Computed values

formula, space group, functional, bulk modulus [GPa]
Pd3Se4, C2/m, PBEsol, 94
CaRuCuSi₂, #119, PBEsol, 119
MgZrPdAg, F-43m, PBEsol, 119
Co2PdNi, P-6m2, EAM (force field), 173
Hf₂Ni₂AlSb, #122, PET-OMat-S (machine-learned potential), 127
Cu₄HfZrTe₆, #8, MACE-MPA-0 (machine-learned potential), 31
SrTiNiAs₂, #119, r²SCAN, 71
Y₆RuRh₅, #65, PET-OMat-S (machine-learned potential), 108
BaPd₂Ag₄, #139, PBEsol, 95
GaSi₂GeC₃N, #6, PBEsol, 205
FeAgPd₅Cu₂, #42, MACE-MPA-0 (machine-learned potential), 145
Y₄SiSeS₂, #10, PET-OMat-S (machine-learned potential), 76
HfVSn₂O₈, #71, PBEsol, 208
Ga4P2SbAs, Pm, BEEF-vdW, 59
Ta₃Mo₂Fe, #123, EAM (force field), 198
LaScAgGa, #216, PBEsol, 70
MnCd₆, #63, PET-OMat-S (machine-learned potential), 57
MgPt2Si2, C2/m, MACE-MPA-0 (machine-learned potential), 145
Ca₂SnSiO₆, #12, MACE-MPA-0 (machine-learned potential), 151
MgHg₄STe₄, #44, PBEsol, 43
Mg₂Pd₅Ag₄Au, #8, EAM (force field), 108
Ba₃Au₂In₇, #166, SevenNet-0 (machine-learned potential), 35
Nb₂WSi₆, #21, PBEsol, 202
FrHO, #36, r²SCAN, 20